Calculated properties

PBEsol on r²SCAN+rVV10 geometries run on polar o-phase (Pca21) HfO2 (101) film with 8 layers of metal ions and vacuum on both sides, polar axis c, in-plane lattice relaxed, with areas as cut, with 1 × (OH⁻ added on the positive face and H⁺ added on the negative face) per 36 Å² cell (remark: not checked against measurements; sensitive to the arrangement of H) finished: vacuum-level shift on going from the negatively to the positively polarised face = 0.00 eV
LDA on r²SCAN+rVV10 geometries run on polar o-phase (Pca21) Hf0.5Zr0.5O2 (101) film with 8 layers of metal ions and vacuum on both sides, 1:1 replacement of O with NH on both faces, 1 per face per 37 Å² cell, Hf and Zr occupying alternate planes, polar along c (remark: not checked against measurements; sensitive to the arrangement of H) finished: vacuum-level shift on going from the negatively to the positively polarised face = -1.52 eV